{"compound": "FeB-type YNi", "space_group": "Pnma", "system": "(010) surface, 8.2 Å film", "method": "GGA-PBE", "electronic density of states near the Fermi level (within about 0.2 eV) [states/eV per atom]": 0.767}
{"compound": "ScAlN2(010) surface", "space_group": "C2/m", "system": "4.5 Å film", "method": "revPBE", "IP [eV]": 3.41}